Calculations on the aqueous cleavage of the Ge-O bond of Ge(GeH3)3-OGeH3 (a cluster model of germanium's native oxide) by water (3 further explicit waters, in pure water, direct path with no adduct) with r2SCAN-D4/SMD//B3LYP-D4 (remark: this method missed its lab check) yield a G(reactant complex) − G(separated reactants) at 25 °C of 9.4 kJ/mol, a free-energy barrier from the separated reactants for forming one Ge–O bond and cleaving another Ge–O bond with 4 hydrogen transfers at 25 °C of 92.4 kJ/mol and a G_rel of the product complex (25 °C, reference: infinitely separated reactants) of 18.4 kJ/mol.
With ωB97M-V/C-PCM//B3LYP-D4, we obtain for the aqueous cleavage of the Si-Si bond of SiH2(OH)-SiH2PH2 (a cluster model of phosphorus-doped silicon) by HF (3 further explicit waters, etchant at 1 mol/L, associative path) (remark: this method missed its lab check) a G(reactant complex) − G(separated reactants) at 25 °C of 23.7 kJ/mol, a ΔG_TS1 referenced to the separate reactants (Si–F bond making and H transfer, T = 25 °C) of 65.0 kJ/mol, a ΔG of the adduct intermediate with respect to the separate reactants at 25 °C of 58.8 kJ/mol, a free energy of the second transition state (Si–Si bond breaking, 2 hydrogen transfers) with respect to the isolated reactants at 25 °C of 90.8 kJ/mol and a G_rel of the product complex (25 °C, reference: infinitely separated reactants) of -96.9 kJ/mol.
With PBE0-D3(BJ)/SMD//B3LYP-D4, we obtain for the aqueous Ge(OH)3-H + HF2⁻ reaction (Ge-H bond broken) (associative pathway, 3 additional explicit waters, etchant concentration 1 mol/L) (remark: this method missed its lab check) a G(reactant complex) − G(separated reactants) at 25 °C of 8.6 kJ/mol, a first transition-state free energy referenced to the reactants at infinite separation (germanium–fluorine bond formation, 25 °C) of 38.0 kJ/mol, a ΔG of the adduct intermediate with respect to the separate reactants at 25 °C of 29.8 kJ/mol, a Gibbs free energy of TS2 (Ge–H bond cleavage with H transfer) relative to the separated reactants at 25 °C of 109.2 kJ/mol and a G_rel of the product complex (25 °C, reference: infinitely separated reactants) of -16.0 kJ/mol.
With ωB97M-V/SMD//B3LYP-D4, we obtain for Si-O bond breaking by HF(aq) in SiO2 modeled as a Si(OH)3-OSiH3 cluster (no further explicit waters, etchant at 1 mol/L, associative path) (remark: this method missed its lab check) a G(reactant complex) − G(separated reactants) at 25 °C of 9.0 kJ/mol, a ΔG_TS1 referenced to the separate reactants (Si–F bond making and H transfer, T = 25 °C) of 96.0 kJ/mol, a ΔG of the adduct intermediate with respect to the separate reactants at 25 °C of 4.7 kJ/mol, a ΔG(TS2, Si–O cleavage + H transfer) vs. separated reactants at 25 °C of 93.5 kJ/mol and a G_rel of the product complex (25 °C, reference: infinitely separated reactants) of -5.2 kJ/mol.
With LC-ωPBE-D3(BJ)/SMD//B3LYP-D4, we obtain for the aqueous cleavage of the B-N bond of B(NH2)(OH)-NHB(NH2)2 (a cluster model of boron nitride) by HF with H3O⁺ (associative mechanism, 3 additional explicit waters, preformed etchant complex at 1 mol/L) (remark: this method missed its lab check) a G(reactant complex) − G(separated reactants) at 25 °C of -20.7 kJ/mol, a first transition-state free energy referenced to the reactants at infinite separation (boron–fluorine bond formation, 25 °C) of -13.4 kJ/mol, a free-energy difference at 25 °C (first intermediate, an adduct, minus separated reactants) of -71.5 kJ/mol, a G_rel of the 2nd TS (3 H transfers, T = 25 °C, zero at isolated reactants) of -27.1 kJ/mol, a Gibbs free energy of the second intermediate (adduct) relative to the separated reactants at 25 °C of -84.9 kJ/mol and a G_rel of the product complex (25 °C, reference: infinitely separated reactants) of -102.5 kJ/mol.
Calculations on the aqueous cleavage of the Si-O bond of Si(OSiH3)2(SiH3)-OSiH3 (a cluster model of silicon's native oxide) by HF (associative pathway, 3 additional explicit waters, etchant concentration 1 mol/L) with LC-ωPBE-D3(BJ)/SMD//B3LYP-D4 (remark: this method missed its lab check) yield a G(reactant complex) − G(separated reactants) at 25 °C of 35.1 kJ/mol, a free energy of TS1 with respect to the isolated reactants at 25 °C (Si–F formation with 2 H transfers) of 60.6 kJ/mol, a ΔG of the adduct intermediate with respect to the separate reactants at 25 °C of 55.5 kJ/mol, a ΔG(TS2, Si–O cleavage + H transfer) vs. separated reactants at 25 °C of 56.2 kJ/mol and a G_rel of the product complex (25 °C, reference: infinitely separated reactants) of 33.3 kJ/mol.
Calculations on the aqueous cleavage of the Si-Cl bond of SiCl2(OH)-Cl by OH⁻ (3 further explicit waters, etchant at 1 mol/L, associative path) with r2SCAN-D4/SMD//B3LYP-D4 (remark: this method missed its lab check) yield a G(reactant complex) − G(separated reactants) at 25 °C of -54.9 kJ/mol, a first transition-state free energy referenced to the reactants at infinite separation (silicon–oxygen bond formation, 25 °C) of 7.0 kJ/mol, a ΔG of the adduct intermediate with respect to the separate reactants at 25 °C of 4.1 kJ/mol, a Gibbs free energy of TS2 (Si–Cl bond cleavage with 3 H transfers) relative to the separated reactants at 25 °C of 14.6 kJ/mol and a G_rel of the product complex (25 °C, reference: infinitely separated reactants) of -136.7 kJ/mol.
Calculations on the aqueous cleavage of the Si-O bond of SiF3-OSi(OH)3 (a cluster model of SiO2) by OH⁻ (3 further explicit waters, etchant at 1 mol/L, associative path) with LC-ωPBE-D3(BJ)/SMD//B3LYP-D4 (remark: this method missed its lab check) yield a G(reactant complex) − G(separated reactants) at 25 °C of -19.3 kJ/mol, a free-energy difference at 25 °C (first intermediate, an adduct, minus separated reactants) of -85.7 kJ/mol, a ΔG‡(TS2) with respect to the separated reactants for Si–O bond formation at 25 °C of -44.6 kJ/mol, a Gibbs free energy of the second intermediate (adduct) relative to the separated reactants at 25 °C of -55.1 kJ/mol, a ΔG‡(TS3) relative to separated reactants (Si–O scission + 3 H transfers, 25 °C) of -20.9 kJ/mol and a G_rel of the product complex (25 °C, reference: infinitely separated reactants) of -75.3 kJ/mol.
Calculations on the breaking of the Si-O bond in a cluster model of SiO2, Si(OH)3-OSi(OH)3, on reaction with H2PO4⁻ in the aqueous phase (associative pathway, 3 additional explicit waters, etchant concentration 1 mol/L) with ωB97M-V/C-PCM//B3LYP-D4 (remark: this method missed its lab check) yield a G(reactant complex) − G(separated reactants) at 25 °C of -21.4 kJ/mol, a first transition-state free energy referenced to the reactants at infinite separation (silicon–oxygen bond formation, 25 °C) of 35.6 kJ/mol, a ΔG of the adduct intermediate with respect to the separate reactants at 25 °C of 18.4 kJ/mol, a ΔG(TS2, Si–O cleavage + H transfer) vs. separated reactants at 25 °C of 46.5 kJ/mol and a G_rel of the product complex (25 °C, reference: infinitely separated reactants) of -12.1 kJ/mol.
Calculations on the aqueous cleavage of the Si-Si bond of SiH2(OH)-SiH2CH3 (a cluster model of carbon-doped silicon) by water (neat H₂O, direct path not via an adduct, 3 added explicit H₂O) with PBE0-D3(BJ)/SMD//B3LYP-D4 (remark: this method missed its lab check) yield a G(reactant complex) − G(separated reactants) at 25 °C of 10.1 kJ/mol, a ΔG‡ relative to separated reactants (Si-O forming, Si-Si breaking, 4 H transfers, 25 °C) of 130.0 kJ/mol and a G_rel of the product complex (25 °C, reference: infinitely separated reactants) of -72.5 kJ/mol.
With ωB97M-V/C-PCM//B3LYP-D4, we obtain for the aqueous cleavage of the Si-C bond of Si(OSiH3)3-CH3 (a cluster model of a low-k organosilicate) by OH⁻ (3 further explicit waters, etchant at 1 mol/L, associative path) (remark: this method missed its lab check) a G(reactant complex) − G(separated reactants) at 25 °C of 46.2 kJ/mol, a first transition-state free energy referenced to the reactants at infinite separation (silicon–oxygen bond formation, 25 °C) of 59.1 kJ/mol, a ΔG of the adduct intermediate with respect to the separate reactants at 25 °C of 17.8 kJ/mol, a Gibbs energy at 25 °C of the second transition state, where the Si–C bond is cleaved and hydrogen is transferred, referenced to infinitely separated reactants of 132.0 kJ/mol and a G_rel of the product complex (25 °C, reference: infinitely separated reactants) of -103.9 kJ/mol.
Calculations on Si–O bond rupture in the Si(NH2)2(OH)-OSiH3 cluster model of silicon oxynitride on acid hydrolysis by H3O⁺ in aqueous medium (associative pathway, 3 additional explicit waters, etchant concentration 1 mol/L) with ωB97M-V/SMD//B3LYP-D4 (remark: this method missed its lab check) yield a G(reactant complex) − G(separated reactants) at 25 °C of -12.9 kJ/mol, a first transition-state free energy referenced to the reactants at infinite separation (silicon–oxygen bond formation, 25 °C) of 4.8 kJ/mol, a free-energy difference at 25 °C (first intermediate, an adduct, minus separated reactants) of -12.8 kJ/mol, a Gibbs free energy of the second intermediate (adduct) relative to the separated reactants at 25 °C of 2.0 kJ/mol, a ΔG(separated reactants → TS3) at 25 °C with 2 H transfers in TS3 of 2.8 kJ/mol and a Gibbs free energy change for forming the third intermediate (adduct) from the isolated reactants at 25 °C of -69.1 kJ/mol.